HSE06 gives Ga on C's site in 4H-SiC (space group P63mc) (4H polytype, hexagonal (h) C site, neutral, 1 unpaired electron) (remark: rough, as its electronic state depends on the k-points) a nearest-neighbor Ga–Si distance of 2.15 Å, a k_stretch(Ga–Si) for the nearest Si of 16.7 eV/Å², an interatomic distance r_Ga–Si (2nd nearest Si) of 2.16 Å, a k_stretch(Ga–Si) for the 2nd closest Si atom to Ga of 14.1 eV/Å², a Ga–Si distance (3rd to 4th nearest Si atoms) of 2.17 Å and a k_stretch(Ga–Si) for the 3rd–4th nearest Si of 13.1 eV/Å².